Bi2SnS4 (space group R-3m) by r2SCAN+rVV10 → computed band gap 0.77 eV [lab value: Bi2SnS4 (hexagonal): band gap = 0.54 eV]
Ga2GeSe (space group I-42d) by HSE06 → computed band gap 1.19 eV
Mg(IO3)2 (space group P21) by HSE06 → computed band gap 5.03 eV
La2Rh2Cd (space group P4/mbm) by LDA → computed band gap 0.00 eV
Y4IrGa3 (space group Pmm2) by r2SCAN → computed band gap 0.00 eV
SrAcCrO4 (space group I4mm) by HSE06 → computed band gap 3.85 eV
Sr8Bi5Cl (space group I-4) by G0W0 with spin-orbit coupling → computed band gap 0.78 eV
Bi4O4S3 (space group Amm2) by HSE06 → computed band gap 2.01 eV
ZnBeSi2N4 (space group I-4) by HSE06 → computed band gap 4.77 eV
NaScGe2O6 (space group C2/c) by r2SCAN+rVV10 → computed band gap 4.36 eV
AuHgZn2As2Br2 (space group Pmma) by HSE06 → computed band gap 0.00 eV
MgHgTe2 (space group R3m) by DD-RSH-CAM with spin-orbit coupling → computed band gap 1.10 eV
ordered ZnGe0.5Si0.5As2 (space group I-4) by HSE06 → computed band gap 1.41 eV
W17MoSe36 (space group P-6m2) by HSE06+D3 → computed band gap 1.21 eV
K7Al2Sb5 (space group P2_1/m) by HSE06 → computed band gap 1.37 eV
CuHg2AlTe4 (space group Pmn2_1) by HSE06+D3 → computed band gap 1.19 eV
NaAg7Ga8O16 (space group C2/m) by r2SCANh → computed band gap 2.05 eV
TlTiSbO6 (space group P312) by DD-r2SCANH with spin-orbit coupling → computed band gap 3.47 eV
Zn3SeS2 (space group Cc) by HSE06 → computed band gap 2.90 eV
Ag16Ga7Al8SbS32 (space group I-4) by r2SCANh → computed band gap 1.93 eV
AgGaTeSe (space group Cc) by r2SCAN+rVV10 → computed band gap 0.75 eV
HoCrB4 (space group Pbam) by HSE06 (remark: 4f levels left out) → computed band gap 0.00 eV
ordered Sb2Te2.5Se0.5 (space group P2/m) by HSE06 (remark: without spin-orbit coupling) → computed band gap 0.35 eV
NaSn2Te3 (space group Pnma) by HSE06 → computed band gap 0.00 eV